Si(111)-CH3 with 100 % atop coverage of the top Si atoms, one impact of a neutral 25 eV Ar atom, incident along the normal, on a line that passes 1.03 Å from H 2.3 Å above the top and 1.30 Å from H 2.3 Å above the top, slab at 0 K
functional: RPBE on r2SCAN geometries
remark: not checked against measurements; a longer run might end differently; one trajectory, not a mean
net energy change after the Ar impact: relaxed slab with the Ar plus whatever left it at rest, minus pristine slab plus free Ar: 6.86 eV